DFT results

Crystal, Space group, Functional, Optical absorption per unit volume of a small spherical particle in water between 400 and 700 nm [μm²/μm³], Optical absorption per unit volume of a small spherical particle in water between 700 and 1350 nm [μm²/μm³]
B4Ir4Mg, "P42/n, No. 86", DFT-r2SCAN, 11, 4.3
Cu2Pt8Ti, "C2/m, No. 12", DFT-r2SCAN, 10, 2.7
Ga2Ni3Tb, "P6/mmm, No. 191", DFT-r2SCAN, 19, 4.5
CaMg2Sc, "P4/mmm, No. 123", DFT-r2SCAN, 27, 8.6
LaORhSb, "P4/nmm, No. 129", DFT-r2SCAN, 13, 7.0
Ga2Sn, I4/mmm, DFT-r2SCAN, 2.7, 0.85
InPt3Sc2, "P-3m1, No. 164", DFT-r2SCAN, 29, 3.4
BaBi2PdPt, "P21/m, No. 11", r2SCAN+rVV10, 22, 7.6